{"formula": "Pb2AcUS6", "sg": "R3", "xc": "r2SCAN+rVV10", "minimum U–S interatomic distance [Å]": 2.62, "minimum Pb–S interatomic distance [Å]": 2.89, "minimum Ac–S interatomic distance [Å]": 2.92}